We ran r2SCAN+rVV10 on TiF4 (P-421m) and found that its total magnetic moment per atom is 0.00 μ_B/atom.

We ran r²SCAN on ThMo2N5 (Pmmn) and found that its total magnetic moment per atom is 0.00 μ_B/atom.

When AgGaSn2Bi4 (Cm) is calculated with r2SCAN+rVV10, the total magnetic moment per atom is 0.00 μ_B/atom.

When Sb2Po2S (R-3m) is calculated with r2SCAN+rVV10, the total magnetic moment per atom is 0.00 μ_B/atom.

When Cu4MoO5 (P4/nmm) is calculated with r²SCAN, the total magnetic moment per atom is 0.00 μ_B/atom.

We ran r2SCAN+rVV10 on AuTaWTe5 (P1) and found that its total magnetic moment per atom is 0.00 μ_B/atom.

We ran r²SCAN on BaSrCa2Si2 (Pmn21) and found that its total magnetic moment per atom is 0.00 μ_B/atom.

We ran r2SCAN+rVV10 on BiGa3O6 (Pna21) and found that its total magnetic moment per atom is 0.00 μ_B/atom.

We ran r²SCAN on BaMn2O6 (P4/mmm) and found that its total magnetic moment per atom is 0.00 μ_B/atom.

When CaSiAs2S6 (P1) is calculated with r²SCAN, the total magnetic moment per atom is 0.00 μ_B/atom.

We ran GGA-PBEsol on CaSc2Si2 (Cmce) (remark: the magnetic order is undecided) and found that its total magnetic moment per atom is 0.02 μ_B/atom.

We ran r2SCAN+rVV10 on Te4S2 (C2/m) and found that its total magnetic moment per atom is 0.00 μ_B/atom.